* tetragonal Lu2BiO2 in I4/mmm, No. 139: SevenNet-0 (machine-learned potential) atomic volume 20 A^3/atom
* monoclinic AgCuSe6 in C2/m, No. 12, (100)-plane biaxial strain: +2%: r2SCAN+rVV10 atomic volume 25 A^3/atom
* orthorhombic PtCo5Al6 in Cmmm, No. 65: SevenNet-l3i5 (machine-learned potential) atomic volume 12 A^3/atom
* monoclinic V9Ir in C2/m, No. 12: PET-OMat-S (machine-learned potential) atomic volume 13 A^3/atom